DFT results

Hf<sub>4</sub>Ru<sub>5</sub>In (space group P4/mmm, no. 123) by r2SCAN meta-GGA → mean Bader basin volume (Hf) 12.7 Å³, mean Bader basin volume (Ru) 20.3 Å³, mean Bader basin volume (In) 15.7 Å³
C12H16N4NiO4S (space group C2/c) by r²SCAN+rVV10 → elastic constant (C44) 8.9 GPa, elastic constant (C55) 9.8 GPa, elastic constant (C66) 2.3 GPa, elastic constant (C15) -3.4 GPa, elastic constant (C25) -8.7 GPa, elastic constant (C35) -4.8 GPa
SrLa<sub>5</sub>As<sub>6</sub> (space group C2/m, no. 12) by r²SCAN+rVV10 → resistivity times mean free path along worst axis 33.5 ×10⁻¹⁶ Ω m²
Ba<sub>2</sub>Pt<sub>4</sub>Ge<sub>3</sub>Sb (space group P-4m2, no. 115) by r2SCAN meta-GGA → unscreened plasma energy of free electrons 4.11 eV, least unscreened plasma energy over polarisations 2.26 eV, lowest plasmon 12.53 eV, plasmonic quality −ε1/ε2 at 633 nm 0.24, sunlight absorbed by an opaque piece 42 %, daylight through a 10 nm film 31 %
Rb<sub>3</sub>SnBiSb<sub>2</sub> (space group Cm, no. 8) by HSE06 hybrid DFT → calculated band gap 0.06 eV
YScPdZn (space group F-43m, no. 216) by r2SCAN meta-GGA → mean Bader basin volume (Y) 15.5 Å³, mean Bader basin volume (Sc) 12.4 Å³, mean Bader basin volume (Pd) 29.0 Å³, mean Bader basin volume (Zn) 23.6 Å³
ScRuAs (space group P-62m, no. 189) by r2SCAN meta-GGA → electrons per atom (filled shells, Sc 3d) 1.9, band centre from the Fermi level (filled shells, Sc 3d) -2.78 eV, electrons per atom (filled shells, Ru 4d) 7.4, band centre from the Fermi level (filled shells, Ru 4d) -2.54 eV, electrons per atom (filled shells, As 4s) 1.5, band centre from the Fermi level (filled shells, As 4s) -12.36 eV
Sr6PdSb2 (space group P-62m) by r²SCAN+rVV10 → electrons per atom (filled shells, Pd 4d) 9.7, band centre from the Fermi level (filled shells, Pd 4d) -2.66 eV, electrons per atom (filled shells, Sb 5s) 1.8, band centre from the Fermi level (filled shells, Sb 5s) -9.30 eV, electrons per atom (filled shells, Sb 5p) 5.0, band centre from the Fermi level (filled shells, Sb 5p) -2.48 eV